DFT results

formula  space group  system  method  remark  energy of substitution [eV]
P4N6O  Pnnm, no. 58  P-site Sb (Sb_P) (next to 4 N), 1 in 16  LDA  doubtful: it includes the strain energy of another functional's geometry  4.56
KNbO3 (potassium niobium oxide)  Pm, no. 6  Nb-site As (As_Nb), 1 in 8  optB88-vdW  doubtful: it includes the strain energy of another functional's geometry  6.90